Simulation summary

Q: What does TM give for NaBaAgVSe4 (I-4)?
A: The density of electronic states g(E) within roughly 0.2 eV on either side of the Fermi level is 0.453 states/eV per atom, the spin polarisation in the vicinity of the Fermi level is 99.64 % and the largest single-site spin moment (m_max) is 1.133 μ_B.

Task: estimate the HSE06 result for CaLa2Cu (P4/mmm, No. 123).
Answer: density of electronic states g(E) within roughly 0.2 eV on either side of the Fermi level 0.677 states/eV per atom

Task: estimate the PBEsol result for W2IrRh (Cmmm, No. 65).
Answer: density of electronic states g(E) within roughly 0.2 eV on either side of the Fermi level 0.481 states/eV per atom, G_H 190.1 GPa, VRH-averaged elastic modulus E 481.4 GPa, isotropically averaged Drude plasma energy 7.194 eV, orientationally averaged ρλ figure of merit 7.868 10⁻¹⁶ Ω m² and ν_H 0.267

Task: estimate the PBEsol result for Ti4GaSnN2 (P-6m2, No. 187).
Answer: density of electronic states g(E) within roughly 0.2 eV on either side of the Fermi level 0.546 states/eV per atom, G_H 98.46 GPa, VRH-averaged elastic modulus E 246.6 GPa, single-crystal elastic constant C11 280.4 GPa, single-crystal elastic constant C12 103.1 GPa and single-crystal elastic constant C13 108.9 GPa

Task: estimate the PBEsol result for Pt3Ag2Cu (P-3m1, No. 164) (-2% strain applied along the [11-20] axis).
Answer: density of electronic states g(E) within roughly 0.2 eV on either side of the Fermi level 0.407 states/eV per atom, energy relative to the unstrained structure 5.379 meV atom⁻¹ and σ (uniaxial, tension positive) -6.051 GPa

Task: estimate the HSE06 result for Sr2NiCuSb2 (P-6m2, No. 187) (biaxial ε_∥ = -2.4%, (0001) plane).
Answer: density of electronic states g(E) within roughly 0.2 eV on either side of the Fermi level 0.191 states/eV per atom, energy relative to the unstrained structure 15.51 meV atom⁻¹ and mean in-plane stress (negative in compression) -4.219 GPa

Q: What does mBEEF give for LuZr3 (P-6m2, No. 187)?
A: The density of electronic states g(E) within roughly 0.2 eV on either side of the Fermi level is 1.007 states/eV per atom and the mean Fermi velocity ⟨v_F⟩ is 2.523 10⁵ m/s.

Task: estimate the PBEsol+SOC result for BaAg2Sn2 (I4/mmm).
Answer: density of electronic states g(E) within roughly 0.2 eV on either side of the Fermi level 0.362 states/eV per atom

Task: estimate the HSE03 result for NiAs-type SnCu (biaxial ε_∥ = -2.4%, (10-10) plane) (remark: doubtful: the k-mesh, or the interpolation on it, may be too coarse).
Answer: density of electronic states g(E) within roughly 0.2 eV on either side of the Fermi level 0.272 states/eV per atom and mean Fermi velocity ⟨v_F⟩ 12.75 10⁵ m/s

Task: estimate the r2SCAN result for BaCa2Al (P4/mmm, No. 123).
Answer: density of electronic states g(E) within roughly 0.2 eV on either side of the Fermi level 1.048 states/eV per atom, mean Fermi velocity ⟨v_F⟩ 3.485 10⁵ m/s, isotropically averaged Drude plasma energy 3.749 eV, bare in-plane plasma frequency ω_p,ab 3.877 eV, c-axis unscreened plasma energy 3.481 eV and orientationally averaged ρλ figure of merit 15.69 10⁻¹⁶ Ω m²

Task: estimate the LDA result for BaLaCuO4 (I4mm, No. 107).
Answer: density of electronic states g(E) within roughly 0.2 eV on either side of the Fermi level 0.255 states/eV per atom

Task: estimate the LDA result for TiRh2Ge2 (I4/mmm, No. 139) (biaxial ε_∥ = +1%, (001) plane).
Answer: density of electronic states g(E) within roughly 0.2 eV on either side of the Fermi level 0.629 states/eV per atom

Task: estimate the rMS-RPBEl result for NbMoAgAl5 (Pmm2, No. 25).
Answer: density of electronic states g(E) within roughly 0.2 eV on either side of the Fermi level 0.332 states/eV per atom

Q: What does WC give for IrPtCu6 (P4/mmm, No. 123)?
A: The density of electronic states g(E) within roughly 0.2 eV on either side of the Fermi level is 0.667 states/eV per atom.

Task: estimate the MS2 result for VIrCo (P63/mmc) (+1.5% biaxial strain in the (0001) plane).
Answer: density of electronic states g(E) within roughly 0.2 eV on either side of the Fermi level 0.658 states/eV per atom

Q: What does r2SCAN give for La2Pt2Zn (Immm)?
A: The density of electronic states g(E) within roughly 0.2 eV on either side of the Fermi level is 0.675 states/eV per atom, the G_H is 27.97 GPa, the VRH-averaged elastic modulus E is 76.61 GPa, the ν_H is 0.369, the longitudinal acoustic velocity (polycrystalline average) is 3.556 km s⁻¹ and the transverse sound velocity v_t of the polycrystalline aggregate is 1.618 km s⁻¹.

Q: What does PBEsol give for SrMn2Sb2 (P-3m1, No. 164) (remark: not the ground state)?
A: The density of electronic states g(E) within roughly 0.2 eV on either side of the Fermi level is 1.208 states/eV per atom, the spin polarisation in the vicinity of the Fermi level is -51.50 % and the largest single-site spin moment (m_max) is 3.246 μ_B.

Q: What does mBEEF give for Cu2GaFeTe4 (I-4, No. 82)?
A: The density of electronic states g(E) within roughly 0.2 eV on either side of the Fermi level is 0.447 states/eV per atom, the spin polarisation in the vicinity of the Fermi level is 16.84 % and the largest single-site spin moment (m_max) is 3.155 μ_B.

Task: estimate the optB86b-vdW result for AgZn2Ga (R3m, No. 160) (under +3.38% shear between [1-100] and [11-20]).
Answer: density of electronic states g(E) within roughly 0.2 eV on either side of the Fermi level 0.279 states/eV per atom and mean Fermi velocity ⟨v_F⟩ 9.885 10⁵ m/s

Q: What does r2SCAN-L give for Li2PtSb (F-43m, No. 216)?
A: The density of electronic states g(E) within roughly 0.2 eV on either side of the Fermi level is 0.314 states/eV per atom and the mean Fermi velocity ⟨v_F⟩ is 7.979 10⁵ m/s.

Q: What does HSE06 give for Cd3PbSe4 (Pmmm, No. 47)?
A: The density of electronic states g(E) within roughly 0.2 eV on either side of the Fermi level is 0.066 states/eV per atom.

Task: estimate the r2SCAN+rVV10 result for VB2 (vanadium diboride) (R-3m, No. 166) (lattice fixed to that of WB2).
Answer: density of electronic states g(E) within roughly 0.2 eV on either side of the Fermi level 0.531 states/eV per atom and mean Fermi velocity ⟨v_F⟩ 4.073 10⁵ m/s

Q: What does r2SCAN give for MoN (molybdenum mononitride) (P6_3/mmc, No. 194) (biaxial ε_∥ = -1.2%, (10-10) plane)?
A: The density of electronic states g(E) within roughly 0.2 eV on either side of the Fermi level is 0.355 states/eV per atom, the energy relative to the unstrained structure is 7.114 meV atom⁻¹ and the mean in-plane stress (negative in compression) is -9.682 GPa.

Task: estimate the HSE06 result for Fe2PtPd (Cmmm, No. 65).
Answer: density of electronic states g(E) within roughly 0.2 eV on either side of the Fermi level 0.393 states/eV per atom, spin polarisation in the vicinity of the Fermi level -53.18 % and largest single-site spin moment (m_max) 3.522 μ_B

Q: What does rev-vdW-DF2 give for Ca2RhPt3 (R-3m, No. 166) (under +6.75% shear between [1-100] and [0001])?
A: The density of electronic states g(E) within roughly 0.2 eV on either side of the Fermi level is 0.438 states/eV per atom, the energy relative to the unstrained structure is 17.02 meV atom⁻¹ and the tangential stress is 4.419 GPa.

Q: What does TM give for Sr2Ir2AlSi (P4mm, No. 99) (biaxial ε_∥ = -4.5%, (001) plane)?
A: The density of electronic states g(E) within roughly 0.2 eV on either side of the Fermi level is 0.717 states/eV per atom, the energy relative to the unstrained structure is 53.67 meV atom⁻¹ and the mean in-plane stress (negative in compression) is -7.024 GPa.

Q: What does SCAN give for NaMgAuF6 (P312) (remark: doubtful: a missing or small moment may come from starting with too little spin, or none)?
A: The density of electronic states g(E) within roughly 0.2 eV on either side of the Fermi level is 1.104 states/eV per atom.

Q: What does r2SCAN give for SrAu2Ga (R-3m, No. 166)?
A: The density of electronic states g(E) within roughly 0.2 eV on either side of the Fermi level is 0.412 states/eV per atom, the mean Fermi velocity ⟨v_F⟩ is 8.456 10⁵ m/s, the G_H is 24.02 GPa, the VRH-averaged elastic modulus E is 63.91 GPa, the ν_H is 0.331 and the longitudinal acoustic velocity (polycrystalline average) is 3.135 km s⁻¹.

Q: What does optPBE-vdW give for Li2AuCu3 (P4/mmm, No. 123) (lattice fixed to that of Pd2AuCu3)?
A: The density of electronic states g(E) within roughly 0.2 eV on either side of the Fermi level is 0.309 states/eV per atom.

Q: What does LAK give for Nb4N5 (I4/m, No. 87) (biaxial ε_∥ = -1.6%, (001) plane)?
A: The density of electronic states g(E) within roughly 0.2 eV on either side of the Fermi level is 0.180 states/eV per atom.

Task: estimate the PBEsol result for Ta2C (tantalum hemicarbide) (R-3m, No. 166) (lattice fixed to that of Hf2C).
Answer: density of electronic states g(E) within roughly 0.2 eV on either side of the Fermi level 0.653 states/eV per atom and mean Fermi velocity ⟨v_F⟩ 2.897 10⁵ m/s

Q: What does r2SCAN give for rhombohedral LaFeO3 (R-3c) (-1% uniaxial strain along [0001]) (remark: doubtful: the average over energy may be far from the value at the Fermi level itself, and can even change the other way)?
A: The density of electronic states g(E) within roughly 0.2 eV on either side of the Fermi level is 0.191 states/eV per atom.